Simulation summary

At the DFT-HSE06 level, orthorhombic Sr2Mg3O5 (space group Immm) (ε_[001] = -0.8%, uniaxial) shows an atomic volume of 12.8 A^3/atom.
According to optB88-vdW, hexagonal TiCoGe (space group P-62m) has a total magnetic moment per atom of 0.11 μ_B/atom.
According to DFT-PBEsol, Sr2Al3Ge (space group P-6m2) has a formation energy from the elements of -0.33 eV atom⁻¹.
According to PET-OMat-S (machine-learned potential), tetragonal Rb3AuI2 (space group I4/mmm) has a formation energy from the elements of -1.16 eV atom⁻¹.
At the DFT-HSE06 level, 2H-AgInO2 (space group P6_3/mmc) shows a density of 7.115 g/cm3, an average distance from each atom to its closest neighbor of 2.108 Å, a unit cell dimension a of 3.300 Å, a lattice parameter c of 12.60 Å and a ⟨d⟩ from the In site to its 6 NNs of 2.184 Å.
According to B3PW91, Na2YBiSe4 (space group P2/m) has a calculated min. direct gap of 2.852 eV.
According to DFT-r2SCAN, tetragonal Ru4PtAl5 (space group P4/mmm) (in the unit cell of Co4PtAl5) (remark: without LO-TO splitting) has a highest-frequency Γ mode without LO–TO splitting of 420 cm^-1.
At the rMS-RPBEl level, rhombohedral Cd5S2SeTe2 (space group R3m) shows a harmonic average of the effective mass of holes over crystal directions of 0.212 m₀.
According to DFT-PBEsol, monoclinic YScAl2N4 (space group C2/m) has a calculated bandgap energy of 0.68 eV.
According to DFT-PBEsol, orthorhombic CdZn4Se4Te (space group Imm2) has a polycrystalline shear modulus in the Voigt-Reuss-Hill approximation of 23.83 GPa, a VRH Young's modulus of 63.00 GPa, a Poisson's ratio νH in the Hill approximation of 0.322, a vL (polycrystal) of 4.044 km s⁻¹ and a vt (polycrystal) of 2.073 km s⁻¹.
At the BLYP level, orthorhombic Ti3MoIr2 (space group Cmmm) ((001) in-plane biaxial strain of +1%) shows an atomic volume of 15.9 A^3/atom.
According to MACE-MPA-0 (machine-learned potential), tetragonal Sr2AgO4 (space group I4/mmm) has a lowest optical phonon frequency at Γ (imaginary shown as negative) of 74.22 cm^-1.